According to TASK, Na2Ga2OSe3 [C2] (+1% uniaxial strain parallel to [010]) has a calculated energy gap of 3.45 eV.